lanthanum thallium telluride LaTl5Te4 (C2/m), (110) slab, 8.9 Å thick film
functional: TASK
electron affinity χ: 2.33 eV

STeW (P63mc), 2D sheet, 1 layer thick
functional: rev-vdW-DF2
average nearest-neighbour interatomic distance: 2.533 Å
distance between the outermost atomic planes: 3.403 Å
unit-cell edge length a: 3.347 Å

HfTi3N (Amm2)
functional: HSE
electronic density of states near the Fermi level (within about 0.4 eV): 0.435 states/eV per atom

monoclinic Ga2O3, gallium-site hafnium (6-fold site), on 1 of 12 sublattice sites
functional: r²SCAN
unit-cell edge length a: 12.45 Å
lattice constant b: 3.086 Å
c-axis length: 5.888 Å
average distance from the dopant site to its 6 nearest neighbors: 2.092 Å
change in average atomic volume: 4.574 %

lead telluride PbTe2 (Pnnm), (001) slab, 4.7 Å thick film
functional: rev-vdW-DF2
VBM depth below vacuum: 4.74 eV

Li4SnO4 (Cmcm)
functional: LDA
conduction-band effective mass: 0.51 m_e

ordered Cs0.5K0.25Rb0.25CaBi (I4mm)
functional: r²SCAN
heat of formation: -0.90 eV atom⁻¹

ThAu2In intermetallic (Fm-3m)
functional: HSE
remark: doubtful
electronic density of states near the Fermi level (within about 0.2 eV): 0.337 states/eV per atom
⟨vF⟩: 10.64 10⁵ m/s

barium gold silicide BaAu3Si (R3m), (11-20) slab, 13.5 Å thick film
functional: HSE
remark: doubtful: it includes the strain energy of another functional's geometry
surface energy: 0.71 J m-2

Hf5ZrCo2 (Cm)
functional: HSE
heat of formation: -0.04 eV atom⁻¹

BF5Zn (C2/c), zinc-site bismuth, on 1 of 4 sublattice sites
functional: GGA-PBEsol
substitution energy: 1.88 eV

barium tin oxide Ba3SnO (Imma), neutral oxygen-site vacancy, supercell size: 30 atoms
functional: BLYP+D3
computed occupied-unoccupied gap: 0.000 eV

rubidium scandium oxide RbScO2 (I-42d)
functional: optB86b-vdW
computed maximum bandgap in the neighbourhood of the Fermi energy: 3.634 eV
computed occupied-unoccupied gap: 3.634 eV

LiMgN (F-43m), neutral N vacancy, 48-atom cell, from the pure elements
functional: r²SCAN
remark: doubtful
formation enthalpy: 5.17 eV

W2IrRh5 (Amm2)
functional: HSE
heat of formation: -0.37 eV atom⁻¹

Au2Ga5 intermetallic (C2/c)
functional: GGA-PBEsol
electronic density of states near the Fermi level (within about 0.4 eV): 0.270 states/eV per atom

Sc4AgCu (P4/mmm)
functional: r²SCAN
unit-cell edge length a: 3.334 Å
c-axis length: 11.12 Å

AsIn4NP2(010) surface (Cm), 6.0 Å thick film
functional: r2SCAN+rVV10
electron affinity χ: 4.38 eV

ordered MoS0.5SeTe0.5 (P-6m2)
functional: HSE06+D3(BJ)
heat of formation: -0.69 eV atom⁻¹

Cd4HgS3Te3Zn (Cm)
functional: HSE
computed electronic band gap: 0.75 eV

gold indium telluride AuInTe2 (Pccm), 2D sheet, 2L
functional: LDA
VBM depth below vacuum: 5.46 eV

Pd3In intermetallic (P63/mmc), (0001) slab, 15.9 Å thick film
functional: rev-vdW-DF2
remark: doubtful
electronic density of states near the Fermi level (within about 0.2 eV): 0.806 states/eV per atom

Ti2Ga3 (P4/m), (100) surface, 15.5 Å film
functional: GGA-PBEsol
surface energy: 1.76 J m-2

LaY2Pd9 intermetallic (P4/mmm), neutral interstitial nitrogen, 24 atoms per supercell, pure elements as reference
functional: HSE
remark: doubtful: it includes the strain energy of another functional's geometry
formation enthalpy: 2.13 eV

FePt4Pd4 intermetallic (I4/mmm), (110) slab, 11.6 Å thick film
functional: HSE
magnetic moment: 0.78 μB per atom

YSc3In4N8 (R3m), O substituting for N (site 2 of 8), 4.17% O
functional: GGA-PBEsol
computed maximum bandgap in the neighbourhood of the Fermi energy: 0.495 eV
computed occupied-unoccupied gap: 0.000 eV

thallium copper zirconium sulfide Tl2Cu2ZrS4 (C2/m)
functional: GGA-PBEsol
B0: 53 GPa

Ca8Mg2In (Imm2)
functional: PET-MAD-S 1.6 (machine-learned potential)
remark: without LO-TO splitting
top zone-centre optical mode: 206 cm⁻¹

Cr2GaC MAX phase (P63/mmc)
functional: HSE
electronic density of states near the Fermi level (within about 0.4 eV): 0.347 states/eV per atom

CaTiN2 (Pmmn), (100) surface, 9.0 Å film
functional: r2SCAN+rVV10
VBM depth below vacuum: 3.84 eV

titanium cobalt ruthenium silicide Ti3CoRu2Si3 (Amm2)
functional: LDA
remark: doubtful: it includes the strain energy of another functional's geometry
TiCoSi–TiRuSi mixing energy (P-62m endmembers as reference): 7.848 meV/atom

Pt6PdSn intermetallic (P4/mmm), neutral tin-site vacancy, supercell size: 32 atoms
functional: HSE
electronic density of states near the Fermi level (within about 0.4 eV): 0.787 states/eV per atom